bare α-Al2O3(0001), surface Al atom (bonded to 3 O, and to F of the adsorbate; 0.6 Å above the adsorbate-free surface's top heavy atom) beside intact adsorbed WF6, coverage 0.73 per nm² by PBEsol ΔSCF on r2SCAN+rVV10 geometries (remark: its lab check passed, but had no case like this; partly dissociated, with a bond stretched by over 18%; at best metastable, as a reacted form is lower; a bond of the surface opens) → Al 2p3/2 CLS relative to the substrate component 0.81 eV